Calculated properties

Calculations on ScInN2 (11-20) in R-3m (film thickness 9.9 Å) with PBE yield an electron affinity of 3.85 eV.

Calculations on the (0 0 1) facet of thenardite (Na2SO4) (film thickness 9.4 Å) with PBE yield an electron affinity of 2.27 eV.

With PBEsol, we obtain for CdSiN2 (11-20) in R3m (film thickness 9.4 Å) an electron affinity of 4.69 eV.

With HSE06, we obtain for Al3P2As (11-20) in P3m1 (film thickness 7.9 Å) an electron affinity of 4.08 eV.

Calculations on the (11-20) surface of wurtzite ZnS in P63mc (7.6 Å film) with PBE+D3 yield an electron affinity of 3.42 eV. Measurements on ZnS (cubic, F-43m) find an electron affinity of 3.9 eV (298 K).

Calculations on NaHS (1 0 0) in P21/m (film thickness 11.3 Å) with HSE06 yield an electron affinity of 1.65 eV.

With PBE, we obtain for TiO2 (0 0 1) in Pnma (film thickness 9.0 Å) an electron affinity of 3.99 eV. In experiments on TiO2 (phase not stated), the electron affinity is 4.1 eV.

Calculations on In2O3 (1 0 0) in C2/m (film thickness 11.6 Å) with PBEsol yield an electron affinity of 5.70 eV. In the lab, In2O3 (Ia-3) shows an electron affinity of 4.5 eV.

With PBE, we obtain for the (0 1 0) facet of příbramite (CuSbSe2) (film thickness 4.0 Å) an electron affinity of 4.30 eV. Measurements on CuSbSe2 (Pnma) find an electron affinity of 3.84 eV (hydrazine solution-processed film, from valence band edge plus gap).

With LDA, we obtain for the (001) surface of KNaTe in Pnma (9.2 Å film) an electron affinity of 1.96 eV.

With revPBE+D3(BJ), we obtain for a sheet of gamma-GaSe in R3m (1-layer slab) an electron affinity of 3.67 eV. When GaSe (phase not stated) is measured, the electron affinity is 3.35 eV.

With LDA, we obtain for the (11-20) surface of Sc3InN4 in R-3m (6.5 Å film) an electron affinity of 3.25 eV.

With PBEsol+D3(BJ), we obtain for GeSiO4 (0 0 1) in P21 (film thickness 7.1 Å) an electron affinity of 5.18 eV.

With HSE06@PBE, we obtain for Al2B3P5 (0 1 0) in Cm (film thickness 3.4 Å) an electron affinity of 3.78 eV.

With rVV10, we obtain for a sheet of SnBiSbTe4 in R3m (1-layer slab) (remark: doubtful) an electron affinity of 4.54 eV.

Calculations on the (100) surface of Sr2ZrTiO6 in I4/m (5.6 Å film) with PBEsol yield an electron affinity of 1.81 eV.